SrZrF₆ (space group Cmme) by r²SCAN + spin-orbit coupling => energy separation of the spin-split valence bands 0.00 meV, k-linear spin-splitting coefficient of the valence band 0.00 eV Å, CB spin splitting 0.00 meV, conduction-band spin-splitting coefficient α 0.00 eV Å
V₅MoRu₂ (space group I4/mmm) by r²SCAN => absolute value of the nuclear quadrupole coupling constant of ruthenium 67.7 MHz, highest-frequency Ru NQR line 20.3 MHz
ZrS₂Cl₂ (space group C2/m) by r²SCAN => non-SOC r2SCAN band gap 1.67 eV
Y₃ONSe₂ (space group C2/m) by r²SCAN => energy separation ΔE to the next valence band 0.00 eV
PbCu₂(SeO₃)₃ (space group P-1) by r²SCAN+U => first-neighbor distance r(Se–O) 1.69 Å, first-neighbor distance r(Cu–O) 1.93 Å, first-neighbor distance r(Pb–O) 2.42 Å
Ag₃NbTe₂S₂ (space group Cmm2) by r²SCAN+rVV10 => CBM effective mass 1.20 m_0
In₃PaF₈ (space group Pm-3m) by r²SCAN => calculated minimum direct band gap with spin-orbit coupling 2.20 eV
MoCo (space group R-3m) by r²SCAN + spin-orbit coupling => anisotropy constant K 0.24 MJ/m³, magnetocrystalline anisotropy (MCA) 0.040 meV per magnetic atom, anisotropy field 1.2 T, dimensionless magnetic hardness (κ) 1.08, theoretical limit of the magnetic energy product (BH)_max 53 kJ/m³, spin part of the magnetisation 0.52 T